According to WC, LiMgPdSn-type MnFeCoGa has a N(E) within ~0.2 eV of E$_{F}$ of 1.050 states/eV per atom, a mean carrier speed at the Fermi energy of 1.009 10⁵ m/s, a spin polarization around the Fermi energy of 89.75 % and a maximum spin magnetic moment on a single atom of 2.573 μB. According to SCAN, cubic CaVO$_{3}$ has a N(E) within ~0.2 eV of E$_{F}$ of 0.304 states/eV per atom and a spin polarization around the Fermi energy of 67.33 %. At the OFR2 level, orthorhombic VIr$_{5}$ (space group Cmmm, No. 65) shows a N(E) within ~0.2 eV of E$_{F}$ of 0.638 states/eV per atom. According to N12, tetragonal La$_{2}$Rh$_{4}$PdBi$_{3}$ (space group P$\bar{4}$m2, No. 115) has a N(E) within ~0.2 eV of E$_{F}$ of 0.478 states/eV per atom. According to r2SCAN+SOC, tetragonal Co$_{2}$TiSi$_{2}$ (space group I4/mmm, No. 139) has a N(E) within ~0.2 eV of E$_{F}$ of 0.487 states/eV per atom. According to hybrid DFT (HSE06), orthorhombic perovskite SrMoO$_{3}$ (space group Imma, No. 74) (+0.75% uniaxial strain parallel to [001]) (remark: doubtful) has a N(E) within ~0.2 eV of E$_{F}$ of 0.345 states/eV per atom, an E(ε) − E(0) of 0.444 meV/atom and a σ (uniaxial, tension positive) of 1.521 GPa. At the rMGGAC level, rhombohedral Pt$_{2}$NiAl$_{3}$ (space group R3m, No. 160) shows a N(E) within ~0.2 eV of E$_{F}$ of 0.492 states/eV per atom. At the DFT-PBEsol level, Zn3PrBi2 (space group P-3m1) (+3.6% biaxial strain in the (0001) plane, other dimensions held) shows a N(E) within ~0.2 eV of E$_{F}$ of 1.565 states/eV per atom, a spin polarization around the Fermi energy of 78.58 %, a maximum spin magnetic moment on a single atom of 2.147 μB, an E(ε) − E(0) of 23.06 meV/atom and an average in-plane stress (tensile positive) of 4.334 GPa. At the DFT (r2SCAN) level, rhombohedral Au$_{2}$AgSn$_{4}$ (space group R$\bar{3}$m, No. 166) (at the lattice parameters of Pt$_{2}$AgSn$_{4}$) shows a N(E) within ~0.2 eV of E$_{F}$ of 0.363 states/eV per atom. According to hybrid DFT (HSE06), orthorhombic Hf$_{2}$Si$_{2}$CGe$_{3}$ (space group Cmm2, No. 35) has a N(E) within ~0.2 eV of E$_{F}$ of 0.206 states/eV per atom. At the DFT-PBEsol level, tetragonal RuS$_{2}$ (space group P4$_{2}$/mnm, No. 136) shows a N(E) within ~0.2 eV of E$_{F}$ of 0.376 states/eV per atom. According to DFT (r2SCAN), Ca3TaO6 (space group C2/m) (+4.5% biaxial strain in the (100) plane, other dimensions held) has a N(E) within ~0.2 eV of E$_{F}$ of 0.916 states/eV per atom, an E(ε) − E(0) of 44.59 meV/atom and an average in-plane stress (tensile positive) of 10.73 GPa. According to WC, PtCo3Al4 (space group P4/mmm) has a N(E) within ~0.2 eV of E$_{F}$ of 0.341 states/eV per atom. At the DFT (LDA) level, orthorhombic ScHfPt$_{4}$Si$_{2}$ (space group Amm2, No. 38) shows a N(E) within ~0.2 eV of E$_{F}$ of 0.329 states/eV per atom. At the SCAN level, orthorhombic La$_{2}$Pd$_{2}$Ag (space group Cmmm, No. 65) shows a N(E) within ~0.2 eV of E$_{F}$ of 0.623 states/eV per atom. According to LDA+U+SOC, hexagonal GdRhGa (space group P$\bar{6}$2m, No. 189) (at the lattice parameters of LaRhGa) has a N(E) within ~0.2 eV of E$_{F}$ of 0.736 states/eV per atom, a maximum spin magnetic moment on a single atom of 6.904 μB and a magnitude of the largest atomic orbital magnetic moment of 0.006 μB. According to DFT-PBEsol, tetragonal Eu$_{2}$Zn$_{7}$Al (space group P$\bar{4}$m2, No. 115) (+2% [110] uniaxial strain, lateral dimensions fixed) (remark: doubtful) has a N(E) within ~0.2 eV of E$_{F}$ of 1.190 states/eV per atom. According to hybrid DFT (HSE06), orthorhombic Sc$_{3}$SiS$_{2}$ (space group Immm, No. 71) (ε$_{biax}$ = -0.5% in the (001) plane) has a N(E) within ~0.2 eV of E$_{F}$ of 0.234 states/eV per atom, an E(ε) − E(0) of 0.636 meV/atom and an average in-plane stress (tensile positive) of -1.059 GPa. At the revTPSS level, hexagonal LuAgSi (space group P$\bar{6}$2m, No. 189) shows a N(E) within ~0.2 eV of E$_{F}$ of 0.150 states/eV per atom. At the DFT (r2SCAN) level, orthorhombic NiSi$_{2}$P$_{3}$ (space group Imm2, No. 44) (-3% uniaxial strain parallel to [001]) shows a N(E) within ~0.2 eV of E$_{F}$ of 0.258 states/eV per atom, an E(ε) − E(0) of 6.293 meV/atom and a σ (uniaxial, tension positive) of -3.588 GPa. According to DFT (LDA), tetragonal LaOs$_{2}$Ge$_{2}$ (space group I4/mmm, No. 139) has a N(E) within ~0.2 eV of E$_{F}$ of 0.520 states/eV per atom. According to DFT (r2SCAN), TaW3Pt2 (space group Cmmm) has a N(E) within ~0.2 eV of E$_{F}$ of 0.515 states/eV per atom, an arithmetic mean of the Voigt and Reuss shear moduli of 90.91 GPa, an aggregate Young's modulus Y (VRH) of 247.5 GPa, an isotropic Poisson ratio (VRH) of 0.361, an aggregate compressional wave velocity V$_{P}$ of 4.623 km s⁻¹ and an aggregate shear-wave velocity V$_{S}$ of 2.154 km s⁻¹. At the MS2 level, tetragonal NbAl$_{8}$ (space group I4/mmm, No. 139) shows a N(E) within ~0.2 eV of E$_{F}$ of 0.577 states/eV per atom. At the DFT (r2SCAN) level, tetragonal BaY$_{2}$S$_{2}$ (space group I4/mmm, No. 139) shows a N(E) within ~0.2 eV of E$_{F}$ of 0.808 states/eV per atom.